Computed values

According to r2SCAN, Be4NiTi (F-43m, cubic) has a local magnetic moment on Ti of 0.84 μ_B, a local magnetic moment on Ni of 0.53 μ_B and a local magnetic moment on Be of 0.06 μ_B.